Simulation summary

Ru grain-boundary diffusion in fcc Ir along the Σ5 (310)[001] symmetric tilt boundary was studied in r2SCAN meta-GGA (remark: this method missed its lab check; not relaxed in its magnetic state), where its E_seg relative to the most stable bulk Ir site (negative = bound) equals -0.07 eV.